Relaxed structures from a DFT study of a Ge dangling bond (backed by two Si and one Ge) near the interface of SiO2 on relaxed Si0.75Ge0.25(001)

They can include metastable forms and reference structures, such as a clean host or a free molecule. Learned potentials proposed many of the starting structures, and made any amorphous part.

A reaction's end (Ge24H6NO72Si112, net moment 1 μB), relaxed in r2SCAN:
215
Lattice="10.9898 0 0 0 10.9898 0 0.0872 0.6446 30.3031" pbc="T T T"
H 2.735 8.341 0.026
O 10.646 5.235 0.122
O 10.922 0.372 0.3
O 5.296 9.126 0.427
O 3.512 10.955 0.384
Ge 6.612 1.212 0.548
Ge 1.735 7.32 0.552
Si 4.698 4.711 0.71
Si 6.575 6.271 0.727
Si 0.96 1.534 0.838
Si 9.87 10.196 0.787
Si 9.512 4.365 0.897
Si 5.775 8.237 1.73
Si 2.743 0.402 1.806
Si 5.598 2.912 1.943
Si 2.883 5.701 1.896
Si 0.116 8.502 1.928
Si 8.211 0.211 2.054
Si 10.831 2.969 2.196
Si 8.215 5.667 2.261
Si 4.218 7.109 3.239
Si 1.548 9.829 3.239
Si 4.153 1.614 3.271
Si 1.453 4.339 3.272
Si 9.695 7.154 3.325
Si 6.949 9.67 3.278
Si 9.533 1.553 3.49
Si 6.936 4.161 3.471
Ge 5.508 0.118 4.605
Si 2.866 8.46 4.642
Ge 0.072 0.139 4.67
Si 2.807 2.972 4.661
Ge 0.059 5.7 4.674
Ge 5.51 5.651 4.684
Si 8.345 8.455 4.725
Si 8.28 2.91 4.888
Ge 6.876 1.491 6.14
Ge 1.446 1.585 6.073
Si 4.135 4.297 6.103
Si 9.685 4.32 6.127
Ge 6.954 7.049 6.083
Ge 1.47 7.101 6.071
Si 4.165 9.787 6.079
Si 9.686 9.787 6.12
Si 2.818 0.169 7.449
Si 5.541 8.441 7.438
Si 0.054 2.946 7.464
Si 5.502 2.926 7.469
Si 2.801 5.675 7.46
Si 8.315 5.667 7.482
Si 0.054 8.433 7.478
Si 8.32 11.138 7.484
Si 4.144 1.564 8.824
Si 9.667 1.571 8.81
Si 1.443 4.289 8.807
Si 6.939 4.268 8.804
Si 4.162 7.076 8.789
Si 9.653 7.069 8.824
Si 1.458 9.783 8.818
Si 6.937 9.773 8.807
Si 2.804 2.947 10.165
Si 8.32 2.93 10.168
Ge 11.009 5.634 10.174
Ge 5.519 5.655 10.154
Si 2.826 8.425 10.177
Si 8.288 8.435 10.165
Ge 0.054 11.16 10.187
Ge 5.544 11.158 10.181
Si 9.631 9.779 11.543
Ge 1.464 1.597 11.607
Ge 6.958 1.589 11.604
Si 4.137 4.288 11.558
Si 9.643 4.261 11.589
Ge 1.441 7.024 11.571
Ge 6.92 7.061 11.572
Si 4.177 9.772 11.571
Si 5.533 3.004 12.924
Si 8.285 5.639 12.911
Si 10.966 8.39 12.862
Si 2.868 11.162 12.927
Si 0.043 2.959 12.982
Si 2.788 5.597 12.962
Si 5.502 8.411 12.957
Si 8.335 11.145 12.95
Si 1.388 9.758 14.11
Si 4.264 1.584 14.274
Si 9.673 1.581 14.311
Si 6.848 4.411 14.315
Si 4.078 7.038 14.285
Si 9.646 6.983 14.254
Si 6.979 9.726 14.262
Si 1.453 4.242 14.405
Si 2.648 8.402 15.543
Si 8.227 2.988 15.562
Si 8.339 8.366 15.634
Ge 0.096 11.107 15.61
Ge 5.695 11.154 15.635
Si 2.85 2.815 15.728
Ge 0.095 5.748 15.762
Ge 5.463 5.819 15.776
Ge 3.786 10.103 16.689
Si 2.062 0.769 16.81
Si 10.114 9.328 16.842
Si 7.107 1.561 16.998
Si 0.888 7.703 16.965
Si 4.215 4.236 17.062
Ge 9.554 4.324 17.064
Si 6.851 7.297 17.131
H 0.389 2.564 17.188
N 10.657 2.862 17.846
O 8.391 0.999 17.938
H 10.036 2.068 18.008
O 3.287 5.048 18.206
O 7.455 6.219 18.198
O 6.273 8.463 18.157
H 3.928 9.738 18.155
Si 5.481 2.633 18.258
O 9.695 9.745 18.4
O 1.854 0.675 18.488
O 1.124 7.573 18.619
O 4.344 1.527 18.7
H 0.131 3.116 18.714
Si 8.667 5.5 18.962
Si 8.816 10.914 19.083
O 0.86 5.087 19.312
Si 2.9 1.502 19.416
O 2.195 2.951 19.408
Si 2.374 4.532 19.433
O 9.757 6.601 19.458
Si 6.417 9.084 19.646
O 6.121 3.156 19.654
Si 0.371 6.601 19.667
O 7.438 10.335 19.686
O 9.72 0.706 20.202
O 4.97 9.604 20.187
O 8.071 4.762 20.279
O 6.962 8.004 20.743
Si 6.614 4.214 20.751
O 5.519 5.397 20.846
O 3.132 1.057 20.937
O 2.959 4.914 20.874
O 3.78 7.382 20.882
O 0.771 6.899 21.194
Si 4.103 5.895 21.426
Si 4.171 8.863 21.397
Si 10.258 11.304 21.694
O 9.951 9.729 21.842
O 2.847 9.652 21.856
O 0.851 0.503 21.953
O 6.764 3.438 22.145
Si 2.434 11.204 22.122
Si 6.728 8.034 22.357
O 5.254 8.685 22.612
O 9.435 1.142 22.803
Si 0.435 6.639 22.753
O 6.862 6.538 22.925
O 4.04 5.862 23.031
O 10.929 5.146 23.132
O 10.108 7.488 23.099
O 7.828 8.928 23.113
Si 9.437 8.931 23.143
O 2.986 0.608 23.582
O 1.745 6.999 23.64
O 4.994 2.235 23.74
Si 6.348 3.092 23.666
Si 9.061 1.834 24.221
O 7.496 2.163 24.285
Si 3.094 6.338 24.263
O 9.916 3.172 24.364
Si 10.039 4.763 24.442
Si 7.043 5.878 24.398
O 6.2 4.494 24.468
O 8.598 5.49 24.536
O 9.908 9.569 24.512
Si 3.935 1.4 24.633
O 2.771 5.045 25.153
O 3.89 7.419 25.159
O 3.019 2.46 25.424
O 9.367 0.903 25.491
O 6.491 6.957 25.481
O 4.661 11.439 25.733
O 10.833 5.173 25.777
Si 10.074 10.485 25.797
O 0.674 10.671 26.005
Si 3.155 3.872 26.184
Si 5.133 7.53 26.204
O 5.237 9.072 26.685
O 4.612 4.066 26.85
Si 4.5 10.476 27.047
O 9.415 9.794 27.102
O 2.915 10.257 27.286
O 2.166 3.89 27.431
Si 10.579 5.129 27.368
Si 1.438 10.86 27.42
O 4.877 6.602 27.5
O 9.083 5.653 27.706
O 1.369 1.427 27.782
O 10.719 3.607 27.952
Si 5.15 5.077 27.995
O 0.675 6.149 28.022
O 6.718 4.712 28.108
Si 1.183 2.943 28.269
O 5.069 11.101 28.443
O 0.627 10.004 28.524
Si 10.059 9.519 28.563
Si 7.956 5.436 28.843
O 10.095 7.974 28.98
O 4.444 4.916 29.441
Si 0.327 6.968 29.387
O 7.38 6.816 29.51
H 7.408 2.385 29.614
O 9.244 10.329 29.692
O 1.557 3.018 29.827
O 8.57 4.482 30.017
Si 5.075 11.229 30.09

A reaction's end (Ge24H6NO72Si112, net moment 1 μB), relaxed in r2SCAN:
215
Lattice="10.9898 0 0 0 10.9898 0 0.0872 0.6446 30.3031" pbc="T T T"
H 2.736 8.342 0.026
O 10.646 5.235 0.123
O 10.922 0.372 0.3
O 5.296 9.127 0.427
O 3.512 10.956 0.384
Ge 6.612 1.213 0.548
Ge 1.735 7.321 0.552
Si 4.698 4.711 0.71
Si 6.575 6.271 0.727
Si 0.961 1.535 0.839
Si 9.87 10.197 0.786
Si 9.512 4.365 0.897
Si 5.775 8.237 1.73
Si 2.743 0.403 1.806
Si 5.599 2.912 1.943
Si 2.883 5.701 1.896
Si 0.117 8.502 1.928
Si 8.211 0.211 2.054
Si 10.83 2.969 2.197
Si 8.215 5.668 2.26
Si 4.218 7.109 3.239
Si 1.548 9.829 3.239
Si 4.153 1.614 3.271
Si 1.454 4.339 3.272
Si 9.695 7.154 3.325
Si 6.949 9.671 3.277
Si 9.533 1.553 3.49
Si 6.937 4.161 3.472
Ge 5.509 0.118 4.605
Si 2.866 8.46 4.642
Ge 0.072 0.139 4.67
Si 2.807 2.972 4.661
Ge 0.059 5.701 4.674
Ge 5.51 5.651 4.684
Si 8.345 8.455 4.725
Si 8.28 2.91 4.888
Ge 6.877 1.491 6.14
Ge 1.447 1.586 6.073
Si 4.135 4.297 6.103
Si 9.685 4.32 6.127
Ge 6.955 7.049 6.083
Ge 1.47 7.102 6.071
Si 4.166 9.788 6.079
Si 9.686 9.787 6.12
Si 2.818 0.169 7.449
Si 5.542 8.441 7.438
Si 0.054 2.946 7.464
Si 5.502 2.926 7.469
Si 2.801 5.675 7.46
Si 8.316 5.667 7.482
Si 0.054 8.433 7.478
Si 8.321 11.139 7.484
Si 4.145 1.564 8.824
Si 9.668 1.571 8.81
Si 1.443 4.289 8.807
Si 6.939 4.268 8.804
Si 4.162 7.076 8.789
Si 9.653 7.069 8.824
Si 1.459 9.783 8.818
Si 6.937 9.773 8.807
Si 2.805 2.947 10.165
Si 8.321 2.93 10.168
Ge 11.01 5.634 10.174
Ge 5.519 5.655 10.153
Si 2.826 8.425 10.177
Si 8.288 8.435 10.165
Ge 0.054 11.16 10.187
Ge 5.544 11.158 10.181
Si 9.631 9.778 11.543
Ge 1.464 1.597 11.607
Ge 6.958 1.589 11.604
Si 4.137 4.288 11.558
Si 9.643 4.261 11.589
Ge 1.441 7.024 11.571
Ge 6.92 7.061 11.572
Si 4.177 9.772 11.571
Si 5.534 3.004 12.923
Si 8.286 5.639 12.91
Si 10.966 8.39 12.861
Si 2.868 11.162 12.927
Si 0.043 2.959 12.982
Si 2.788 5.597 12.962
Si 5.502 8.411 12.957
Si 8.335 11.145 12.95
Si 1.389 9.758 14.11
Si 4.264 1.584 14.274
Si 9.674 1.58 14.311
Si 6.849 4.411 14.315
Si 4.079 7.038 14.284
Si 9.646 6.983 14.253
Si 6.979 9.726 14.262
Si 1.454 4.241 14.405
Si 2.649 8.402 15.543
Si 8.227 2.988 15.561
Si 8.339 8.366 15.634
Ge 0.096 11.107 15.61
Ge 5.695 11.153 15.635
Si 2.85 2.815 15.728
Ge 0.096 5.748 15.762
Ge 5.464 5.819 15.775
Ge 3.786 10.103 16.689
Si 2.062 0.769 16.81
Si 10.114 9.327 16.841
Si 7.108 1.561 16.998
Si 0.889 7.702 16.965
Si 4.216 4.235 17.061
Ge 9.554 4.324 17.063
Si 6.851 7.296 17.131
H 0.386 2.56 17.185
N 10.657 2.862 17.845
O 8.392 0.999 17.938
H 10.035 2.07 18.012
O 3.289 5.049 18.205
O 7.456 6.218 18.197
O 6.273 8.463 18.157
H 3.928 9.736 18.155
Si 5.481 2.632 18.257
O 9.696 9.745 18.4
O 1.854 0.675 18.488
O 1.124 7.573 18.619
O 4.345 1.525 18.698
H 0.136 3.117 18.711
Si 8.667 5.499 18.961
Si 8.817 10.913 19.082
O 0.861 5.086 19.31
Si 2.901 1.501 19.415
O 2.198 2.951 19.405
Si 2.376 4.532 19.431
O 9.757 6.599 19.459
Si 6.417 9.084 19.646
O 6.117 3.156 19.656
Si 0.371 6.6 19.666
O 7.439 10.335 19.686
O 9.72 0.706 20.201
O 4.971 9.604 20.186
O 8.07 4.76 20.277
O 6.963 8.005 20.744
Si 6.613 4.214 20.75
O 5.52 5.399 20.845
O 3.132 1.058 20.937
O 2.96 4.914 20.873
O 3.779 7.382 20.883
O 0.772 6.897 21.193
Si 4.103 5.896 21.425
Si 4.171 8.864 21.397
Si 10.258 11.304 21.694
O 9.95 9.73 21.842
O 2.848 9.653 21.855
O 0.851 0.502 21.953
O 6.762 3.44 22.145
Si 2.434 11.204 22.122
Si 6.728 8.035 22.358
O 5.254 8.685 22.613
O 9.436 1.143 22.802
Si 0.435 6.638 22.753
O 6.861 6.538 22.926
O 4.04 5.86 23.03
O 10.928 5.145 23.132
O 10.108 7.488 23.097
O 7.829 8.928 23.115
Si 9.438 8.931 23.143
O 2.986 0.609 23.582
O 1.745 6.997 23.64
O 4.992 2.237 23.741
Si 6.347 3.093 23.667
Si 9.059 1.834 24.22
O 7.494 2.162 24.283
Si 3.095 6.336 24.263
O 9.914 3.173 24.366
Si 10.039 4.763 24.442
Si 7.043 5.879 24.399
O 6.201 4.495 24.47
O 8.599 5.492 24.537
O 9.91 9.568 24.512
Si 3.935 1.4 24.634
O 2.772 5.043 25.152
O 3.89 7.418 25.158
O 3.017 2.458 25.427
O 9.365 0.901 25.49
O 6.491 6.958 25.482
O 4.662 11.438 25.732
O 10.834 5.173 25.777
Si 10.074 10.485 25.797
O 0.673 10.674 26.006
Si 3.155 3.871 26.185
Si 5.132 7.53 26.204
O 5.235 9.071 26.686
O 4.612 4.064 26.851
Si 4.5 10.476 27.047
O 9.415 9.794 27.102
O 2.915 10.258 27.285
O 2.165 3.891 27.431
Si 10.579 5.13 27.369
Si 1.438 10.861 27.421
O 4.876 6.6 27.5
O 9.083 5.654 27.706
O 1.368 1.428 27.784
O 10.719 3.608 27.954
Si 5.15 5.075 27.995
O 0.675 6.151 28.022
O 6.718 4.712 28.108
Si 1.183 2.944 28.27
O 5.069 11.101 28.443
O 0.627 10.004 28.524
Si 10.059 9.519 28.563
Si 7.956 5.436 28.843
O 10.094 7.974 28.981
O 4.445 4.916 29.442
Si 0.327 6.968 29.387
O 7.38 6.816 29.509
H 7.408 2.386 29.614
O 9.244 10.331 29.692
O 1.557 3.02 29.829
O 8.57 4.483 30.017
Si 5.075 11.23 30.09

A reaction's end (Ge24H6NO72Si112, net moment 1 μB), relaxed in r2SCAN:
215
Lattice="10.9898 0 0 0 10.9898 0 0.0872 0.6446 30.3031" pbc="T T T"
H 2.736 8.34 0.026
O 10.646 5.234 0.124
O 10.922 0.371 0.302
O 5.296 9.126 0.429
O 3.512 10.955 0.386
Ge 6.612 1.212 0.55
Ge 1.735 7.32 0.554
Si 4.698 4.71 0.712
Si 6.575 6.271 0.729
Si 0.96 1.534 0.84
Si 9.87 10.196 0.789
Si 9.512 4.364 0.898
Si 5.774 8.236 1.732
Si 2.743 0.402 1.808
Si 5.598 2.912 1.945
Si 2.883 5.701 1.898
Si 0.116 8.502 1.93
Si 8.21 0.21 2.056
Si 10.83 2.968 2.198
Si 8.215 5.667 2.262
Si 4.218 7.109 3.241
Si 1.548 9.829 3.241
Si 4.153 1.614 3.273
Si 1.453 4.338 3.274
Si 9.695 7.153 3.326
Si 6.949 9.67 3.279
Si 9.533 1.553 3.492
Si 6.937 4.16 3.473
Ge 5.508 0.117 4.607
Si 2.866 8.46 4.644
Ge 0.072 0.139 4.672
Si 2.807 2.971 4.662
Ge 5.51 5.65 4.686
Ge 0.059 5.7 4.676
Si 8.345 8.454 4.726
Si 8.28 2.91 4.889
Ge 6.877 1.49 6.142
Ge 1.446 1.585 6.075
Si 4.135 4.296 6.105
Si 9.685 4.32 6.129
Ge 6.955 7.048 6.085
Ge 1.47 7.101 6.072
Si 4.165 9.787 6.081
Si 9.686 9.786 6.122
Si 5.541 8.44 7.44
Si 2.818 0.168 7.451
Si 0.054 2.946 7.465
Si 5.502 2.925 7.471
Si 2.801 5.674 7.461
Si 8.315 5.666 7.484
Si 0.054 8.432 7.48
Si 8.32 11.138 7.486
Si 4.144 1.564 8.826
Si 9.668 1.57 8.811
Si 1.443 4.288 8.808
Si 6.939 4.267 8.806
Si 4.162 7.075 8.791
Si 9.653 7.068 8.826
Si 1.458 9.782 8.819
Si 6.937 9.772 8.808
Si 2.805 2.947 10.167
Si 8.321 2.929 10.17
Ge 11.01 5.633 10.176
Ge 5.519 5.654 10.155
Si 2.826 8.424 10.179
Si 8.288 8.434 10.166
Ge 0.054 11.159 10.189
Ge 5.544 11.157 10.182
Si 9.631 9.778 11.544
Ge 1.464 1.596 11.609
Ge 6.958 1.588 11.605
Si 4.137 4.287 11.56
Si 9.643 4.26 11.591
Ge 1.441 7.023 11.572
Ge 6.92 7.06 11.573
Si 4.177 9.771 11.573
Si 5.534 3.003 12.925
Si 8.285 5.638 12.912
Si 10.966 8.389 12.863
Si 2.868 11.161 12.929
Si 0.043 2.959 12.984
Si 2.788 5.596 12.964
Si 5.502 8.41 12.959
Si 8.335 11.145 12.952
Si 1.389 9.757 14.111
Si 4.264 1.583 14.275
Si 9.674 1.58 14.313
Si 6.849 4.41 14.317
Si 4.079 7.037 14.286
Si 9.646 6.982 14.255
Si 6.979 9.725 14.264
Si 1.453 4.241 14.406
Si 2.649 8.401 15.545
Si 8.227 2.987 15.563
Si 8.339 8.365 15.636
Ge 0.096 11.106 15.611
Ge 5.695 11.153 15.636
Si 2.85 2.814 15.73
Ge 0.096 5.747 15.763
Ge 5.464 5.818 15.777
Ge 3.787 10.102 16.691
Si 2.062 0.768 16.812
Si 10.114 9.327 16.843
Si 7.108 1.561 17
Si 0.889 7.702 16.967
Si 4.215 4.235 17.063
Ge 9.554 4.323 17.065
Si 6.851 7.295 17.133
H 0.395 2.569 17.192
N 10.658 2.862 17.847
O 8.392 0.998 17.939
H 10.039 2.065 18.002
O 3.287 5.049 18.206
O 7.456 6.218 18.199
O 6.273 8.462 18.159
H 3.929 9.736 18.157
Si 5.48 2.631 18.259
O 9.697 9.745 18.402
O 1.854 0.674 18.49
O 1.123 7.572 18.621
O 4.344 1.524 18.7
H 0.127 3.113 18.719
Si 8.667 5.498 18.963
Si 8.817 10.913 19.084
O 0.86 5.085 19.312
Si 2.9 1.5 19.416
O 2.197 2.95 19.406
Si 2.375 4.531 19.433
O 9.757 6.599 19.461
Si 6.417 9.083 19.648
O 6.116 3.155 19.658
Si 0.371 6.599 19.668
O 7.44 10.334 19.688
O 9.72 0.705 20.203
O 4.971 9.604 20.188
O 8.07 4.759 20.279
O 6.962 8.003 20.745
Si 6.612 4.213 20.753
O 5.52 5.399 20.847
O 3.131 1.057 20.938
O 2.96 4.913 20.873
O 3.779 7.381 20.883
O 0.772 6.895 21.195
Si 4.103 5.895 21.426
Si 4.171 8.862 21.398
Si 10.258 11.304 21.696
O 9.95 9.73 21.845
O 2.847 9.652 21.856
O 0.851 0.502 21.955
O 6.763 3.439 22.148
Si 2.434 11.203 22.123
Si 6.727 8.033 22.359
O 5.253 8.684 22.614
O 9.437 1.144 22.805
Si 0.434 6.637 22.755
O 6.861 6.537 22.928
O 4.039 5.86 23.031
O 10.927 5.144 23.134
O 10.108 7.487 23.098
O 7.827 8.927 23.115
Si 9.436 8.93 23.145
O 2.986 0.607 23.583
O 1.744 6.996 23.642
O 4.992 2.236 23.743
Si 6.346 3.092 23.669
Si 9.059 1.833 24.223
O 7.494 2.161 24.285
Si 3.094 6.335 24.264
O 9.913 3.172 24.37
Si 10.038 4.763 24.445
Si 7.042 5.878 24.401
O 6.201 4.494 24.472
O 8.598 5.492 24.54
O 9.906 9.566 24.515
Si 3.935 1.399 24.635
O 2.773 5.041 25.153
O 3.889 7.417 25.159
O 3.017 2.456 25.428
O 9.365 0.9 25.492
O 6.49 6.957 25.484
O 4.662 11.437 25.734
O 10.834 5.174 25.779
Si 10.072 10.484 25.799
O 0.672 10.671 26.007
Si 3.155 3.87 26.187
Si 5.131 7.529 26.206
O 5.234 9.07 26.688
O 4.611 4.063 26.854
Si 4.499 10.476 27.049
O 9.414 9.793 27.105
O 2.914 10.259 27.287
O 2.164 3.89 27.432
Si 10.579 5.13 27.37
Si 1.437 10.86 27.422
O 4.874 6.599 27.501
O 9.082 5.654 27.707
O 1.365 1.427 27.784
O 10.717 3.608 27.955
Si 5.149 5.074 27.997
O 0.675 6.151 28.024
O 6.718 4.712 28.109
Si 1.181 2.943 28.271
O 5.069 11.1 28.445
O 0.626 10.003 28.526
Si 10.058 9.518 28.566
Si 7.955 5.436 28.845
O 10.094 7.974 28.983
O 4.445 4.915 29.444
Si 0.327 6.968 29.389
O 7.379 6.816 29.511
H 7.408 2.386 29.617
O 9.243 10.33 29.694
O 1.557 3.018 29.829
O 8.569 4.483 30.018
Si 5.075 11.229 30.092

A reaction's end (Ge24H6NO72Si112, net moment 1 μB), relaxed in r2SCAN:
215
Lattice="10.9898 0 0 0 10.9898 0 0.0872 0.6446 30.3031" pbc="T T T"
H 2.729 8.343 0.031
O 10.633 5.249 0.13
O 10.915 0.372 0.299
O 5.286 9.126 0.426
O 3.507 10.954 0.381
Ge 6.604 1.21 0.542
Ge 1.725 7.317 0.54
Si 4.69 4.707 0.703
Si 6.569 6.267 0.718
Si 0.955 1.535 0.833
Si 9.863 10.194 0.776
Si 9.504 4.365 0.893
Si 5.769 8.232 1.722
Si 2.735 0.401 1.8
Si 5.591 2.909 1.936
Si 2.873 5.7 1.885
Si 0.108 8.498 1.918
Si 8.203 0.207 2.044
Si 10.822 2.967 2.19
Si 8.204 5.664 2.257
Si 4.209 7.103 3.231
Si 1.536 9.825 3.232
Si 4.146 1.611 3.264
Si 1.444 4.336 3.265
Si 9.686 7.15 3.317
Si 6.94 9.668 3.27
Si 9.524 1.55 3.481
Si 6.926 4.158 3.466
Ge 5.502 0.116 4.601
Si 2.857 8.457 4.638
Ge 0.065 0.139 4.664
Si 2.799 2.969 4.657
Ge 5.501 5.649 4.68
Ge 0.051 5.699 4.667
Si 8.335 8.453 4.72
Si 8.272 2.907 4.882
Ge 6.867 1.488 6.133
Ge 1.437 1.581 6.066
Si 4.128 4.297 6.097
Si 9.68 4.319 6.119
Ge 6.944 7.045 6.075
Ge 1.458 7.097 6.062
Si 4.158 9.787 6.073
Si 9.68 9.788 6.112
Si 2.81 0.171 7.447
Si 5.537 8.438 7.436
Si 0.051 2.944 7.461
Si 5.497 2.924 7.467
Si 2.792 5.678 7.458
Si 8.307 5.668 7.478
Si 0.051 8.433 7.474
Si 8.312 11.141 7.481
Si 4.14 1.562 8.824
Si 9.664 1.568 8.808
Si 1.432 4.292 8.808
Si 6.928 4.27 8.803
Si 4.16 7.07 8.791
Si 9.651 7.064 8.822
Si 1.447 9.789 8.818
Si 6.926 9.775 8.805
Si 2.802 2.95 10.178
Si 8.317 2.932 10.175
Ge 11.008 5.638 10.182
Ge 5.519 5.658 10.163
Si 2.82 8.428 10.185
Si 8.281 8.436 10.172
Ge 0.05 11.166 10.198
Ge 5.542 11.163 10.187
Ge 1.455 1.6 11.615
Ge 6.954 1.586 11.606
Si 4.143 4.293 11.572
Si 9.645 4.265 11.597
Ge 1.438 7.024 11.576
Ge 6.913 7.062 11.58
Si 4.174 9.781 11.578
Si 9.627 9.78 11.551
Si 5.547 3.003 12.944
Si 8.283 5.65 12.932
Si 10.972 8.39 12.878
Si 2.863 11.176 12.945
Si 0.046 2.966 13.006
Si 2.783 5.608 12.985
Si 5.506 8.417 12.973
Si 8.331 11.154 12.968
Si 1.385 9.766 14.124
Si 4.261 1.598 14.294
Si 9.666 1.586 14.329
Si 6.869 4.403 14.341
Si 4.085 7.044 14.309
Si 9.656 6.98 14.278
Si 6.968 9.74 14.284
Si 1.44 4.267 14.433
Si 8.27 3.01 15.609
Si 2.653 8.423 15.561
Si 8.339 8.374 15.641
Ge 0.094 11.122 15.612
Si 2.832 2.828 15.738
Ge 5.664 11.157 15.656
Ge 0.062 5.726 15.807
Ge 5.474 5.81 15.788
Ge 3.714 10.172 16.71
Si 10.124 9.332 16.838
Si 1.98 0.87 16.85
Si 7.106 1.563 16.987
Si 0.888 7.698 16.957
Si 4.215 4.229 17.075
Si 6.882 7.265 17.141
Ge 9.707 4.157 17.165
N 10.853 2.774 17.679
H 10.273 1.951 17.797
O 8.353 0.935 17.901
O 7.516 6.159 18.147
O 3.314 5.07 18.213
O 6.294 8.416 18.175
H 3.927 9.742 18.151
Si 5.487 2.623 18.264
O 9.721 9.743 18.396
O 1.852 0.703 18.522
H 0.271 2.958 18.587
O 1.125 7.589 18.61
O 4.371 1.495 18.7
Si 8.72 5.441 18.945
Si 8.823 10.907 19.068
O 0.888 5.102 19.3
Si 2.931 1.502 19.432
O 2.291 2.969 19.45
Si 2.394 4.548 19.439
O 9.768 6.588 19.449
O 6.118 3.153 19.661
Si 0.38 6.604 19.656
Si 6.434 9.063 19.654
O 7.463 10.304 19.694
O 9.714 0.697 20.193
O 4.991 9.601 20.189
O 8.076 4.763 20.28
Si 6.625 4.215 20.748
O 5.528 5.396 20.849
O 6.97 7.987 20.758
O 2.954 4.952 20.887
O 3.804 7.391 20.898
O 3.165 1.041 20.95
H 10.594 3.271 21.053
O 0.773 6.915 21.186
Si 4.119 5.903 21.433
Si 4.191 8.873 21.406
Si 10.266 11.302 21.676
O 9.969 9.724 21.835
O 0.86 0.5 21.944
O 2.861 9.648 21.87
O 6.768 3.442 22.149
Si 2.441 11.199 22.123
Si 6.739 8.037 22.369
O 5.272 8.702 22.627
Si 0.451 6.649 22.743
O 9.441 1.123 22.8
O 6.859 6.541 22.944
O 4.065 5.862 23.042
O 10.945 5.155 23.132
O 10.13 7.495 23.116
O 7.846 8.925 23.122
Si 9.455 8.935 23.138
O 2.98 0.608 23.59
O 1.763 7.002 23.632
O 4.99 2.245 23.75
Si 6.353 3.088 23.666
Si 9.061 1.831 24.203
O 7.492 2.139 24.276
O 9.899 3.182 24.33
Si 3.106 6.338 24.259
Si 10.044 4.768 24.429
Si 7.052 5.877 24.408
O 6.225 4.484 24.485
O 8.613 5.51 24.547
O 9.922 9.586 24.505
Si 3.932 1.401 24.632
O 2.772 5.046 25.151
O 3.893 7.416 25.17
O 3.013 2.455 25.434
O 9.388 0.924 25.49
O 6.497 6.946 25.503
O 4.657 11.437 25.735
O 10.839 5.148 25.777
Si 10.084 10.501 25.787
O 0.684 10.679 26.011
Si 3.151 3.872 26.179
Si 5.137 7.527 26.21
O 5.243 9.069 26.693
O 4.608 4.066 26.85
Si 4.502 10.473 27.043
O 9.419 9.809 27.093
O 2.92 10.247 27.3
O 2.164 3.893 27.431
Si 10.577 5.113 27.362
Si 1.446 10.857 27.425
O 4.876 6.604 27.514
O 9.082 5.639 27.705
O 1.385 1.422 27.802
O 10.719 3.595 27.962
Si 5.143 5.075 27.992
O 0.667 6.138 28.024
O 6.71 4.704 28.117
Si 1.189 2.942 28.269
O 5.071 11.103 28.442
Si 10.058 9.523 28.55
O 0.626 10.004 28.529
Si 7.953 5.428 28.838
O 10.088 7.976 28.965
O 4.435 4.908 29.44
Si 0.313 6.967 29.376
O 7.383 6.811 29.508
H 7.402 2.387 29.612
O 9.239 10.327 29.684
O 1.559 3.025 29.832
O 8.565 4.478 30.017
Si 5.069 11.228 30.082
